DFT results

compound	system	functional	remark	TS bond length of the new F-H bond [Å]	saddle-point distance R(Si···H) of the bond broken in the reaction [Å]	saddle-point distance R(Si···F) of the bond broken in the reaction [Å]	lower bound on the magnitude of the unstable-mode frequency at the transition state [cm-1]
(2×1)-reconstructed Si(001) slab with the remaining surface sites capped by Cl atoms	reaction F* + H* → HF(g) (recombinative desorption) at the two atoms of one dimer (Si-F and Si-H), 2.36 nm² cell	r2SCAN+rVV10	the saddle may be that of another motion	0.94	3.28	2.22	212